First-principles data

Sc2InGaN4 in Amm2, -1.2% uniaxial strain along [100]
functional: rev-vdW-DF2
calculated smallest valence-to-conduction band gap at the same k-point: 2.051 eV

Cu2CdSiSe3Te in Cm
functional: TASK
calculated smallest valence-to-conduction band gap at the same k-point: 1.264 eV

AgLi2LaP2 in P-3m1, [0001] axis strained uniaxially by +3%
functional: r2SCAN+SOC
calculated smallest valence-to-conduction band gap at the same k-point: 0.716 eV

Si2ZrTiO8 in Cmm2
functional: DFT-LDA
calculated smallest valence-to-conduction band gap at the same k-point: 1.773 eV